1. P63/mmc Zn(0001) on P-4m2 AlInAs2(100) [zincblende (110)]: r2SCAN+rVV10 with HSE06 band edges (remark: this method failed a lab check: a barrier's change between two metals on one substrate) electron barrier 0.701 eV, hole barrier 0.697 eV
2. P4/mmm TiAl(110) on I-42d CuAlTe2(110): r2SCAN+rVV10 shortest distance across 2.57 Å, interface dipole -0.291 eV
3. cubic SrO(100) on a cubic AlAs(100) substrate: r2SCAN+rVV10 work of separation 1.31 J/m², shortest distance across 1.78 Å, interface dipole -3.70 eV
4. bilayer with PtTeSe on top of ZrSe2: r2SCAN+rVV10 binding energy 14.6 meV/Å², spacing 3.35 Å, interface dipole -0.0279 eV
5. rhombohedral RbTbSe2(0001)/hexagonal MnTe(0001) heterointerface, fit 2: r2SCAN+rVV10 with HSE06 band edges (remark: 4f levels left out) valence offset (film less substrate) 0.717 eV, conduction offset (film less substrate) 2.19 eV
6. Fm-3m Ag(110) on F-43m CdSe(110), fit 3: r2SCAN+rVV10 (remark: this method failed a lab check: work of separation) work of separation 0.940 J/m²
7. Sn(100) on In2O3(0001) (corundum type): r2SCAN+rVV10 (remark: this method failed a lab check: a work of adhesion's change between two substrates) work of separation 1.26 J/m², work of adhesion (at most twice the metal's surface energy) 1.19 J/m²
8. tetragonal W5Si3(100) on an orthorhombic AgCd2GaS4(100) substrate: r2SCAN+rVV10 (remark: this method failed a lab check: work of separation) work of separation 1.70 J/m²
9. hexagonal NbN(10-11)/rhombohedral Ba3V2O8(01-12) interface: r2SCAN+rVV10 with HSE06 band edges (remark: this method failed a lab check: a barrier's change between two metals on one substrate) electron barrier 0.640 eV, hole barrier 4.70 eV
10. Rh(001) on zircon-structured HfSiO4(100): r2SCAN+rVV10 with HSE06 band edges electron barrier 3.01 eV
11. Pmmm KAuO2(010) on F-43m InP(110), fit 2: r2SCAN+rVV10 work of separation 0.268 J/m², shortest distance across 3.11 Å, interface dipole -1.21 eV
12. cubic Pd(110)/orthorhombic BiCuS2(100) interface, fit 2: r2SCAN+rVV10 with HSE06 band edges (remark: this method failed a lab check: a barrier's change between two metals on one substrate) electron barrier 0.591 eV, hole barrier 0.611 eV
13. cubic TlCl(110) on a cubic Si(110) substrate, fit 2: r2SCAN+rVV10 work of separation 0.869 J/m², shortest distance across 2.16 Å, interface dipole -0.853 eV
14. tetragonal AgLaOS(001) on a tetragonal PbTiO3(100) substrate: r2SCAN+rVV10 work of separation 1.26 J/m², shortest distance across 2.46 Å, interface dipole -1.68 eV
15. orthorhombic BaCu2Se2(001) on a rhombohedral Al2O3(11-23) substrate, fit 2: r2SCAN+rVV10 work of separation 1.25 J/m², shortest distance across 1.98 Å, interface dipole 1.06 eV
16. cubic RbF(100)/cubic Rb2Se(110) heterointerface: r2SCAN+rVV10 with HSE06 band edges valence offset (film less substrate) -3.90 eV, conduction offset (film less substrate) 1.21 eV